Calculated properties

crystal & space group & case & method & remark & result \\
\hline
Mg3Si2B14 & Pm & - & r2SCAN+rVV10 & - & formation energy -0.01 eV per atom \\
NaSr2(SO4)2(OH) & P31 & - & PBEsol, with faces that a learned potential relaxed and DFT didn't & - & formation energy of a 5 nm particle, from slabs that a learned potential relaxed and DFT didn't -2.056 eV per atom \\
Mg6Hf9N16 & P-42m & - & DFT-HSE06 & - & volume 11.6 Å³ per atom \\
Cu2HfI6 & P1 & - & DD-r2SCANH with spin-orbit coupling & - & excess of the least direct gap over the band gap by DD-r2SCANH 0.00 eV \\
(0001)-oriented Ni4CoTe8 surface & P-3m1 & - & the study of adsorption in HSE06 (starting from r2SCAN's structures) & - & adsorption energy of Cl by HSE06 -1.00 eV \\
Mn2FeRh3 & P-3m1 & - & DFT-r2SCAN & - & density 9.53 g/cm³; energy above competing phases 5 meV/atom; cohesive energy 4.95 eV/atom; states at Fermi level 0.63 per eV per atom \\
Zn2Sn2AsP3 & C2 & - & DFT-HSE06 & - & volume 23.4 Å³ per atom \\
CuGe2As3 & Cc & - & DFT-r2SCAN & - & formation energy -0.06 eV per atom \\
HfMo2O8 & P63/m & - & DFT-r2SCAN & - & share of the equilibrium shape on its main form of face 70 %; flatness of the equilibrium shape 1 \\
Lu2Mg3O6 & Cmc2_1 & - & DFT-r2SCAN & - & shear modulus 86 GPa; Young's modulus 219 GPa \\
NaLiAl2Te4 & I-4 & - & DFT-r2SCAN & - & shear modulus 10 GPa; Young's modulus 27 GPa \\
Zr2AlN & P63/mmc & neutral N vacancy, N-rich & DFT-r2SCAN & - & formation energy 4.83 eV \\
FeIr3 & P63/mmc & - & DFT-r2SCAN & - & formation energy -0.07 eV per atom \\
Be3ReO3N2H & Pm & - & r2SCAN+rVV10 & - & density 6.27 g/cm³; energy above competing phases 19 meV/atom; cohesive energy 5.92 eV/atom \\
Sr2PaN3 & Fddd & - & DFT-r2SCAN & - & volume 17.3 Å³ per atom \\
KLiO & P4/nmm & (001) surface & DFT-r2SCAN & - & semilocal ionisation energy 1.45 eV; semilocal electron affinity -2.22 eV \\
Zr3Fe4Ge2Si2 & Immm & - & DFT-r2SCAN & - & density 6.96 g/cm³; energy above competing phases 10 meV/atom; cohesive energy 5.38 eV/atom; states at Fermi level 0.51 per eV per atom \\
(0 1 0)-oriented wolframite indium tantalate surface & - & - & DFT-r2SCAN & - & ionization energy 7.30 eV \\
Rb3Ho2I9 & P6_3/m & - & r2SCAN+rVV10 & 4f levels left out & theoretical band gap 3.37 eV \\
Ti3VGa4 & Pmma & - & DFT-r2SCAN & - & magnetic moment 0.00 μB per atom \\
(0 0 1)-oriented Cs4ZnSe3 surface & Pnma & - & r2SCAN+rVV10 & - & surface energy 0.28 J/m² \\
(0001)-oriented HfZrSe3S surface & P3m1 & - & DFT-r2SCAN & - & surface energy 0.04 J/m² \\
Cs3TiMo2(SO4)6 & P-1 & - & r2SCAN+U & - & theoretical band gap with spin-orbit coupling 1.98 eV \\
(0001)-oriented CaSn3 surface & R-3m & - & DFT-r2SCAN & on (0001), next to Sn & barrier to splitting gaseous NH3 in r2SCAN 0.93 eV; barrier to splitting adsorbed NH3 in r2SCAN 1.42 eV; transition-state energy for splitting NH3 in r2SCAN 0.93 eV; energy of NH3's fragments side by side in r2SCAN 0.29 eV \\